DFT results

Formula; Space group; System; Functional; Remark; Result
MoNCl* → MoN* + Cl* on the Mo/N-terminated β-Mo₂N(001) surface; -; -; rev-vdW-DF2; this method puts whole depositions too far uphill; ΔE_rxn (species adsorbed separately) 0.62 eV
clean (110) surface of molybdenum; -; "C atom (in C4H10Al; bonded to 3 H and C; 3.9 Å above the adsorbate-free surface's top heavy atom) of reacted AlEt3 (split into C4H10Al (on Mo) and C2H5 (on Mo)), coverage 0.89 per nm²"; RPBE ΔSCF on r2SCAN+rVV10 geometries; "not checked against measurements; other products may be lower"; core-level C 1s binding-energy shift (relative to C bonded to 3 H and C in gaseous AlEt3, after adding the adsorbate-free surface's work function) -1.34 eV
cobalt disilicide; Fm3̄m; fluorite-type structure, under a constant hydrostatic pressure of 4 GPa, in shear on (001) along [110], other stresses relaxed, stress and strain counted from the hydrostatic state; r2SCAN; "the structure may change to another form before the highest stress; past the first instability in r2SCAN"; "strain perpendicular to the slip plane at a shear strain of 28% -1.5 %; strain perpendicular to the slip plane at a shear strain of 31.5% -0.9 %; strain perpendicular to the slip plane at a shear strain of 35% -0.2 %; strain perpendicular to the slip plane at a shear strain of 38.5% 0.5 %; strain perpendicular to the slip plane at a shear strain of 42% 1.1 %"
Al₃Pt₂; P3̄m1; substitutional C (C_Al) in the off-centre configuration, the 1a Al site; r2SCAN; -; "defect relaxation volume (180-site supercell) -5.3 Å^3; separation between the defect atom and its nearest Pt neighbour 2.09 Å; Δr(C), displacement of the defect atom from the site centre 0.83 Å; net atomic charge of the C defect atom from Bader analysis -0.48 e"
hydroxylated monoclinic HfO2(-111), with 2.3 terminal OH and 2.3 bridging OH per nm²; -; S atom (bonded to 2 C, and to Hf of the surface) of intact adsorbed thiophene, coverage 0.76 per nm²; r2SCAN+rVV10; -; "S-C bond distance 1.72 Å; d(S–Hf_surf) 2.92 Å; vertical distance above the highest heavy atom of the adsorbate-free surface 1.2 Å"
neutral Ni atom interacting with a neutral I atom in vacuum; -; lowest electronic state found, relative to the separate atoms; scalar-relativistic MP2; not checked against measurements; "pair potential V(r) at r = 0.3 Å 9112.4 eV; pair potential V(r) at r = 0.9 Å 257.2 eV; pair potential V(r) at r = 1 Å 155.1 eV; pair potential V(r) at r = 1.1 Å 94.63 eV; pair potential V(r) at r = 1.2 Å 58.71 eV; pair potential V(r) at r = 1.3 Å 36.70 eV"
clean (110) surface of tungsten; -; "surface W atom (bonded to 10 W, and to 2 C and Mo of the adsorbate; 0.1 Å above the adsorbate-free surface's top heavy atom) beside reacted Mo(CO)6 (split into C5MoO5 (on W) and CO (on W)), coverage 0.88 per nm²"; r2SCAN on r2SCAN+rVV10 geometries; other products may be lower; "Bader charge on W in the ground state 0.42 e; final-state partial charge on W from Bader analysis, including the charge of the core hole -0.16 e"
cobalt metal; Fm3̄m; free-standing (100) slab, 0.52 nm thick,, 3 atomic layers, 300 K, current along [011]; PBEsol; not checked against measurements; "ballistic Landauer conductance per unit width at μ − EF = -0.2 eV 10.9 G₀/nm; ballistic Landauer conductance per unit width at μ − EF = -0.1 eV 11.8 G₀/nm; ballistic Landauer conductance per unit width at μ − EF = +0.1 eV 13.7 G₀/nm; ballistic Landauer conductance per unit width at μ − EF = +0.2 eV 13.5 G₀/nm"
interstitial O in amorphous InGaZnO4 (cooled at 3 K/ps); -; at a site where it rests at charge 0 as a peroxide ion, with O bonded to Ga at 2.06 Å, In at 2.37 Å, In at 2.44 Å, and O bonded to Ga at 1.86 Å, In at 2.44 Å, Fermi level at the conduction band minimum, against ½O2; DD-PBE0; "a learned potential made the glass; not checked against measurements, and a related check on crystals missed; one site in one model; includes a lasting rearrangement of the glass"; formation energy in charge state 0 0.78 eV
amorphous Ga₂O₃ (a-Ga₂O₃); -; "Ga atom (bonded to 5 O; 3.38 Å from the defect) at an O vacancy holding two H (charge +2; as one H on metal and a hydroxyl; the missing O was bonded to 3 Ga; nearest metals Ga at 1.8 Å, Ga at 1.9 Å, Ga at 2.2 Å, Ga at 2.8 Å and Ga at 2.9 Å)"; r2SCAN; "not checked against measurements; a learned potential made the glass; without the cell's charged background, about 0.2 eV higher per unit of positive charge; with the core hole its sign may differ"; "initial-state ΔBE(Ga 1s) vs. the Ga mean in the defect-free film -0.04 eV; defect-induced initial-state shift in the Ga 1s binding energy of the same atom 0.15 eV"
non-crystalline In–Ga–Zn oxide with [In]:[Ga]:[Zn] = 3:1:1; -; "O atom (bonded to 1 In, 1 Ga and 2 Zn; 3.94 Å from the defect) at interstitial H (charge -1; as H on metal; nearest metals In at 1.9 Å, In at 1.9 Å, Ga at 2.7 Å, Zn at 3.0 Å and Zn at 3.0 Å)"; HSE06 on r2SCAN geometries; "such values missed their lab check; a learned potential made the glass; usually not the lowest form at this charge; includes a lasting rearrangement of the glass"; electric quadrupole coupling constant C_Q of the O-17 nucleus -3.60 MHz
the aqueous oxidation of the Si-H bond of Si(OH)F2-H by H2O2; -; 3 further explicit waters, etchant at 1 mol/L, multistep oxidation; ωB97M-V/C-PCM//B3LYP-D4; "this method missed its lab check; the change with temperature is unreliable"; log10 of the pseudo-first-order Eyring rate constant per bond in s⁻¹ at 80 °C and 1 mol/L etchant -3.2
the gas-phase ligand exchange MoF6 + SiH2Cl2 → MoHF5 + SiHCl2F; -; -; PW6B95-D3(BJ)//ωB97X-D3(BJ); not checked against measurements; enthalpy of reaction at 298 K -28.7 kJ/mol
one Al adatom on Al(111) with substitutional In at x = 0.25 in the first atomic layer; -; -; PBEsol; "not checked against measurements; the added element's arrangement is assumed"; "hopping diffusion barrier E_hop along the lowest-barrier direction 0.450 eV; energy barrier for the exchange mechanism with a surface atom 0.548 eV"
non-crystalline In–Ga–Zn oxide with [In]:[Ga]:[Zn] = 2:1:1; -; "In atom (bonded to 5 O; 3.78 Å from the defect) at an O vacancy holding one H (charge -1; as H on metal; the missing O was bonded to 1 Ga and 2 Zn; nearest metals Zn at 1.6 Å, Ga at 1.6 Å, Zn at 2.2 Å, Zn at 2.6 Å and In at 3.3 Å)"; r2SCAN; "not checked against measurements; a learned potential made the glass; the structure isn't a minimum in HSE06; it may ionize in a larger cell; metals trap two of the electrons, and in HSE06 such forms are almost never as stable as charge +1; without the cell's charged background, about 0.2 eV higher per unit of positive charge; with the core hole its sign may differ"; "initial-state ΔBE(In 1s) vs. the In mean in the defect-free film 0.10 eV; defect-induced initial-state shift in the In 1s binding energy of the same atom 0.14 eV"
gaseous Rh(SiH3)(CO)2; -; name: dicarbonyl(silyl)rhodium; PBE0-D3(BJ)//ωB97X-D3(BJ); not checked against measurements; "IP_vert 8.12 eV; adiabatic ionisation energy 7.88 eV; vertical electron affinity EA_v 1.35 eV; adiabatic EA 1.67 eV; vertical detachment energy of the anion 1.90 eV"
a Si dangling bond (backed by two Si and one O) near the interface of SiO2 on Si(001); -; 1.3 Å into the Si from interface 1; HSE06; "one site in one model; one charge is only metastable; this method failed its lab check"; "optical (vertical) transition level ε_opt(-1→0) above the valence band edge of Si 0.73 eV; ionic relaxation energy in charge state 0 after a vertical transition from charge state -1 0.49 eV; total mass-weighted displacement, 0/-1 2.7 amu^½ Å"
non-crystalline In–Ga–Zn oxide with [In]:[Ga]:[Zn] = 2:1:2; -; O atom (neighbours In at 2.07 Å (which has 5 O), Zn at 2.08 Å (4 O), In at 2.11 Å (6 O), In at 2.18 Å (6 O)), defect-free, quenched sample 4, 1 eV broadening, energy scale calibrated to ZnO's measured peak; LAK with a full core hole on r2SCAN geometries; "not checked against measurements; a learned potential made the glass"; "oxygen K-edge photoabsorption cross section at peak 1 of 2 0.96 Mb; absolute height of the 2nd of 2 peaks in the oxygen K-edge absorption spectrum 0.89 Mb"
Si-doped polar orthorhombic HfO₂ (Pca2₁) with Si on 6.25% of cation sites; -; stress-free, one quasi-random Hf30Si2O64 cell, single domain, axis 1 the long one and 3 along the polarization as counted from fluorite; r2SCAN; not checked against measurements; "C44 87 GPa; C55 33 GPa; C66 99 GPa"
indium gallium oxide (amorphous, 3 In per 1 Ga); -; "O atom (neighbours Ga at 1.91 Å (which has 5 O), In at 2.09 Å (5 O), In at 2.35 Å (6 O), In at 2.40 Å (6 O); 2.88 Å from the defect) at an O vacancy (charge +2; the missing O was bonded to 2 In and 1 Ga; nearest metals In at 2.1 Å, Ga at 2.4 Å, In at 2.8 Å, In at 3.1 Å and In at 3.5 Å), 1 eV broadening, energy scale calibrated to ZnO's measured peak"; LAK with a full core hole on r2SCAN geometries; "such values missed their lab check; a learned potential made the glass; includes a lasting rearrangement of the glass"; O K-edge XAS peak position (5th of 5 peaks) 544.9 eV
gas-phase dissociation RhCp(CO)(OH2)⁻ (in loosely held pieces) → RhCp(OH2)⁻ (as loosely held pieces) + CO; -; -; ωB97M-V//ωB97X-D3(BJ); not checked against measurements; 0 K dissociation energy 2.71 eV
polar Pca2₁ ZrO₂ with cation-site fractions of 3.12% Lu and 3.12% Ta; -; stress-free, one quasi-random Zr30LuTaO64 cell, single domain, axis 1 the long one and 3 along the polarization as counted from fluorite; PBEsol; not checked against measurements; "C44 81 GPa; C55 84 GPa; C66 120 GPa"
hydroxylated α-Al₂O₃(0001) surface with 15.3 bridging OH groups per nm²; -; band of the bend of OH bonded to two Al (one mode per cell) at the reacting site before the step O-MoF5* + H2O → O-MoF4(OH)* + HF (earlier: MoF6 binds at O-H and loses F as HF), 1.4 nm² cell; PBEsol; "such values missed their lab check in r2SCAN+rVV10; less sure, as it couples to atoms that were held"; harmonic wavenumber 867 cm⁻¹
2×1-reconstructed clean Si(001); -; "reaction SnCl2(g) → SnCl2* (addition to dangling bonds; the Sn atom bridges the two sites) at the two atoms of one dimer (bare Ge and bare Ge), 2.36 nm² cell"; r2SCAN+rVV10; -; "product Sn–Ge distance for the shorter of the two bonds formed in the reaction 2.67 Å; length of the longer of the two newly formed Sn–Ge bonds in the product 2.69 Å"